Simulation summary

According to MS0, Y substituting for Sc in ScRh3B4 (space group P63/m) (1 in 4) has a D(E) averaged from about 0.4 eV below to about 0.4 eV above EF of 0.173 states/eV per atom.

According to hybrid DFT (HSE06), Mg9In4 (space group I4/m) has a D(E) averaged from about 0.4 eV below to about 0.4 eV above EF of 0.332 states/eV per atom.

At the TM level, Au substituting for Rh in Ti2Rh (space group I4/mmm) (1 in 9) shows a D(E) averaged from about 0.4 eV below to about 0.4 eV above EF of 0.640 states/eV per atom.

At the r2SCAN+D3(BJ)-ATM level, the neutral point defect V_Zr (site 3 of 3) in zirconium niobium nitride Zr3Nb4N7 (space group Cm) (42-atom cell) shows a D(E) averaged from about 0.4 eV below to about 0.4 eV above EF of 0.244 states/eV per atom.

At the DFT-PBEsol level, the point defect Te_P in ordered SrPd2P0.5Sb1.5 (space group P-4m2) (1 in 4) shows a D(E) averaged from about 0.4 eV below to about 0.4 eV above EF of 0.465 states/eV per atom.

According to DFT-PBEsol, the point defect Ag_Co in full-Heusler Co2FeAl (12.5% Ag) has a D(E) averaged from about 0.4 eV below to about 0.4 eV above EF of 0.600 states/eV per atom, a total spin moment ms of the cell of 19.6 μB and a highest spin moment of any atom of 2.763 μB.

According to vdW-DF2, W4MoO12 (space group I4/mmm) has a D(E) averaged from about 0.4 eV below to about 0.4 eV above EF of 0.379 states/eV per atom, a spin polarization near the Fermi level of -17.61 % and a highest spin moment of any atom of 0.777 μB.

At the AM05 level, Mo substituting for W in NbW3CN3 (space group P-6m2) (1 in 9) shows a D(E) averaged from about 0.4 eV below to about 0.4 eV above EF of 0.350 states/eV per atom.

According to hybrid DFT (HSE06), the Nb-Ag-Au compound Nb8AgAu23 (space group I4mm) has a D(E) averaged from about 0.4 eV below to about 0.4 eV above EF of 0.456 states/eV per atom.

According to DFT (r2SCAN), the point defect Ge_Si in manganese nickel silicide Mn2Ni3Si (space group P6_3/mmc) (1 in 6) has a D(E) averaged from about 0.4 eV below to about 0.4 eV above EF of 0.467 states/eV per atom, a spin polarization near the Fermi level of -9.80 %, a total spin moment ms of the cell of 52.87 μB and a highest spin moment of any atom of 3.965 μB.

According to r2SCAN+rVV10, the point defect Ni_Co in zirconium cobalt boride Zr2Co6B (space group Fm-3m) (1 in 24) has a D(E) averaged from about 0.4 eV below to about 0.4 eV above EF of 0.399 states/eV per atom, a spin polarization near the Fermi level of -54.51 %, a total spin moment ms of the cell of 10.44 μB and a highest spin moment of any atom of 0.786 μB.

At the DFT-PBEsol level, the vanadium carbide V3C2 (space group P4/mbm) shows a D(E) averaged from about 0.4 eV below to about 0.4 eV above EF of 0.505 states/eV per atom, an arithmetic mean of the Voigt and Reuss shear moduli of 193.4 GPa, a Hill Young's modulus EH of 480.0 GPa, an elastic stiffness c11 of 579.0 GPa, an elastic stiffness c12 of 147.7 GPa and an elastic stiffness c13 of 197.5 GPa.

At the DFT (r2SCAN) level, the point defect Cd_Mg (site 2 of 2) in magnesium scandium oxide Mg3Sc9O2 (space group P-3m1) (1 in 6) shows a D(E) averaged from about 0.4 eV below to about 0.4 eV above EF of 0.863 states/eV per atom.

At the optB88-vdW level, Ca substituting for Y (8-fold site) in Y5Ge3 (space group P63/mcm) (1 in 20) shows a D(E) averaged from about 0.4 eV below to about 0.4 eV above EF of 0.592 states/eV per atom.

According to vdW-DF3-opt1, Al8C3N4 (space group R-3m) has a D(E) averaged from about 0.4 eV below to about 0.4 eV above EF of 0.084 states/eV per atom.

According to hybrid DFT (HSE06), PtPd (space group P-6m2) has a D(E) averaged from about 0.4 eV below to about 0.4 eV above EF of 1.213 states/eV per atom.

At the WC level, the point defect Bi_Sb (site 3 of 4) in lanthanum nickel antimonide La4Ni3Sb8 (space group P-4m2) (6.25% Bi) (remark: doubtful: the cells may differ in a second way, such as a distortion that only some of them made, so their differences needn't come from the stated change) shows a D(E) averaged from about 0.4 eV below to about 0.4 eV above EF of 0.611 states/eV per atom.

At the SOGGA11 level, the neutral point defect V_P (site 1 of 3) in yttrium ruthenium nickel phosphide Y2RuNi3P4 (space group P-4m2) (30-atom cell) shows a D(E) averaged from about 0.4 eV below to about 0.4 eV above EF of 0.531 states/eV per atom.

At the DFT (LDA) level, the neutral point defect Ag_i in Ag2GeTe3 (space group Cm) (30-atom cell) shows a D(E) averaged from about 0.4 eV below to about 0.4 eV above EF of 0.262 states/eV per atom.

According to hybrid DFT (HSE06), Sn4PbSe5S (space group C2/m) has a D(E) averaged from about 0.4 eV below to about 0.4 eV above EF of 0.327 states/eV per atom.

According to DFT (LDA), Ta substituting for W (site 5 of 5) in W5MoN6 (space group P3m1) (1 in 20) has a D(E) averaged from about 0.4 eV below to about 0.4 eV above EF of 0.664 states/eV per atom.

At the N12 level, the Ti-Pd compound TiPd7 (space group I4/mmm) (remark: doubtful) shows a D(E) averaged from about 0.4 eV below to about 0.4 eV above EF of 0.845 states/eV per atom.

At the r2SCAN+SOC level, the point defect Se_P (next to 2 Al and 2 In) in In4Al2N3P3 (space group Cm) (1 in 9) shows a D(E) averaged from about 0.4 eV below to about 0.4 eV above EF of 0.070 states/eV per atom.

At the DFT-PBEsol level, Cu substituting for Mn in AlB2-type MnB2 (space group P6/mmm) (1 in 8) shows a D(E) averaged from about 0.4 eV below to about 0.4 eV above EF of 0.331 states/eV per atom, a spin polarization near the Fermi level of 18.49 %, a total spin moment ms of the cell of 3.859 μB and a highest spin moment of any atom of 2.334 μB.